4H-SiC(000-1), with one H on each top C atom, after adsorbing 2.0 HCl per nm², 0.98 nm² cell
functional: HSE06//r2SCAN+rVV10
remark: a rebuilt layer, which a real surface needn't reach; on the hexagonally stacked one of this polytype's two terraces; r2SCAN+rVV10 missed its lab check on level shifts
valence band maximum of the slab's upper half relative to vacuum: -5.82 eV
LUMO level of the upper half of the slab relative to vacuum: -2.31 eV

anatase TiO₂(101) covered with 10.3 F per nm², reaction Ti(HCOO)2* + F* + HCOOH(g) → Ti(HCOO)3* + HF(g) at a top Ti atom (originally bonded to 4 O and 2 F), surface area of 1.16 nm² per cell
functional: ωB97M-V//r2SCAN+rVV10
remark: not checked against measurements
reaction energy ΔE for taking up the ligand: 0.44 eV

reaction HfCp2Cl2* + H* → HfCp2Cl* + HCl* on Si-terminated HfSi(210) (axes b < c < a)
functional: RPBE//rev-vdW-DF2
remark: freeing the products takes more than this barrier; no saddle, and the path may rise further; a reactant or product has no intact minimum
barrier along the proposed path, relative to the separately adsorbed reactants: 1.61 eV

Pca2₁ Hf₀.₅Zr₀.₅O₂, (101) film, -3% biaxial strain, Hf₁₆Zr₁₆O₆₄ SQS cell, homogeneous polarization switching via Pbcm with O crossing the cation planes
functional: r2SCAN+rVV10
transition-state volume per cation: 31.81 Å^3
calculated bandgap energy (at the transition state): 4.69 eV

ligand-loss step in which adsorbed Al(N(CH₃)₂)(Cp) sheds its N(CH₃)₂ ligand, which stays adsorbed, leaving Al(Cp)*, on the NiAl(100) surface terminated by Al
functional: harmonic transition-state theory on r2SCAN+rVV10//rev-vdW-DF2
remark: the same calculation in rev-vdW-DF2 missed its lab check on barriers; an adsorbate's ring lies on the surface, and has nearly left its metal
200 °C forward rate constant, log10(k/s⁻¹): 1.4
300 °C forward rate constant, log10(k/s⁻¹): 3.4
400 °C forward rate constant, log10(k/s⁻¹): 4.9
log10 of the reverse reaction rate per site in s⁻¹ at unit coverages and 300 °C: 4.9

vacant oxygen site near the boundary between the Al₂O₃ overlayer and arsenic-terminated In₀.₅Ga₀.₅As(001), 3.6 Å into the amorphous Al2O3 from interface 2, the lower As-terminated (001) face of In0.5Ga0.5As against Al2O3, at a site bonded to 3 Al
functional: hybrid DFT (HSE06)
remark: one site in one model; this method missed its lab check
isotropic HFCC (27Al) of the atom with the largest spin population, charge state +1: 635.0 MHz

3C-GaP, O_P-Hᵢ complex, charge +1, spin 1/2, about Cs symmetry, nucleus: O with 1 H at 0.99 Å and 2 Ga at 2.03 to 2.04 Å, part of the defect, 3.17 Å from the atom with the most spin
functional: hybrid DFT (HSE06)
remark: this charge is never the stable one
isotropic ¹⁷O hyperfine constant A_iso: -120 MHz
A_dip(¹⁷O) (A∥ = A_iso + 2A_dip): -11.3 MHz
¹⁷O nuclear quadrupole coupling e²Qq/h: 5.85 MHz
electric field gradient asymmetry parameter: 0.49
net spin within the atom's Voronoi cell: 0.071 electrons
l = 0 projected spin population in the atom's PAW sphere: 0.013 electrons

Ge-Ge bond oxidation of GeH(SiH₃)₂-GeH₃ (SiGe cluster model) by peracetic acid in aqueous solution, 3 additional explicit water molecules, 1 M etchant, single-step oxidation
functional: ωB97M-V/C-PCM//B3LYP-D4
remark: this method missed its lab check; probably too high, as this functional overestimates saddles with a long O-O bond
Gibbs energy of the transition state relative to the separated reactants (2 Ge-O bonds form, Ge-Ge breaks, O-O breaks and H transfer, 25 °C): 165.6 kJ mol⁻¹